formula & symmetry & case & functional & remark & result \\
\hline
ordered Sn$_{0.2}$Si$_{0.3}$Ge$_{0.5}$ & I$\bar{4}$m2, tetragonal & B atom occupying a Si lattice site (B$_{\mathrm{Si}}$) (site 1 of 2), 1 in every 9 substituted & PET-MAD-S 1.6 (machine-learned potential) & - & substitutional energy 0.99 eV \\
Ti$_2$N$_2$S & Cmc2$_1$, orthorhombic & - & r²SCAN & doubtful & harmonic mean of the directional hole effective masses 1.425 mₑ \\
ordered Sn$_{0.5}$Ge$_{0.5}$Te$_2$ & - & sheet & PBEsol & - & DOS near E$_F$ (about ±0.4 eV) 0.635 states/eV per atom \\
Ta$_4$InTe$_4$Se$_4$ & F$\bar{4}$3m, cubic & - & r²SCAN & - & a-axis length 11.12 Å; density ρ 8.033 g/cc; average nearest-neighbor distance 2.609 Å; shortest interatomic contact 2.550 Å \\